{"formula": "CdCl6Cs2Hg", "sg": "Fm-3m, No. 225", "xc": "PW91", "remark": "doubtful: it includes the strain energy of another functional's geometry", "energy of mixing from CsCdCl3 and CsHgCl3 in the Pm-3m structure [meV/atom]": 3.780}